compound	system	method	remark	result
third transition state in the aqueous cleavage of the Si-Si bond of SiH2(SiH3)-SiH3 (a cluster model of silicon) by OH⁻	3 further explicit waters, etchant at 1 mol/L, associative path; at this point: H transfer	B3LYP-D4/C-PCM	-	length of the Si–Si bond to the leaving group 4.117 Å; magnitude of the unstable-mode frequency 866 1/cm
gaseous Si(SiH3)3⁻	singlet, anion of: tris(silyl)silicon	ωB97X-D3(BJ)	-	Si-Si distance (center to ligand) 2.323 Å; Si-Si-Si angle (at the central atom) 90 degrees
third transition state in the aqueous cleavage of the Si-Si bond of Si(SiH3)(OH)2-SiH3 (a cluster model of silicon) by HF2⁻	3 further explicit waters, etchant at 1 mol/L, associative path; at this point: H transfer	B3LYP-D4/C-PCM	-	length of the Si–Si bond to the leaving group 4.182 Å; magnitude of the unstable-mode frequency 866 1/cm
aqueous Si(BH3⁻)(SiH3)(OH)-SiH3	starting structure, before any attack on the bond at the dash	B3LYP-D4/C-PCM	continuum solvation is poor at so high a charge	length of the Si–Si bond to the leaving group 2.366 Å
first transition state in the aqueous oxidation of the Si-Si bond of Si(OH)3-SiH3 (a cluster model of silicon) by peracetic acid	3 further explicit waters, etchant at 1 mol/L, multistep oxidation; at this point: Si-O forms	B3LYP-D4/C-PCM	-	length of the Si–Si bond to the leaving group 2.339 Å; magnitude of the unstable-mode frequency 112 1/cm; incipient Si–O bond length 2.361 Å; angle between the incoming and leaving groups at the reaction center 85 degrees
gas-phase oxidative addition CuCp + Si2H6 → Cu(SiH3)2Cp	-	ωB97X-D3(BJ)	the bond is only partly broken in the product	interatomic distance across the former Si–Si bond in the product 2.68 Å; MBO of the cleaved Si–Si bond in the product 0.37; newly formed Cu–Si bond distance in the product 2.26 Å; Mayer bond index for the Cu-Si bond formed in the product 0.67; Hirshfeld atomic charge q(Cu) in the product 0.37 e
third intermediate in the aqueous cleavage of the Si-Si bond of SiH2(SiH3)-SiH3 (a cluster model of silicon) by HF2⁻	3 further explicit waters, etchant at 1 mol/L, associative path; at this point: with the bond broken and a new group on the center	B3LYP-D4/C-PCM	-	length of the Si–Si bond to the leaving group 5.377 Å
the second transition state in the aqueous oxidation of the Si-Si bond of SiH3-SiH3 (a cluster model of silicon) by H2O2	3 further explicit waters, etchant at 1 mol/L, multistep oxidation; at this point: Si-O forms, Si-Si breaks, O-O breaks and H transfer	B3LYP-D4/C-PCM	-	length of the Si–Si bond to the leaving group 2.440 Å; magnitude of the unstable-mode frequency 553 1/cm